formula  symmetry  system  theory  remark  result
(10-10) zirconium thallium carbide MAX phase surface  -  terminated by Tl (out of Zr2Tl), with 2 Zr (out of Zr2Tl) and 2 C beneath  r2SCAN  -  surface energy 1.70 J/m²
PdSe2O5  C2/c, No. 15  Pd_i  r2SCAN+rVV10 with HSE06 band edges  further charges may be stable  unpaired electrons (charge +1) 1; unpaired electrons (charge 0) 0.00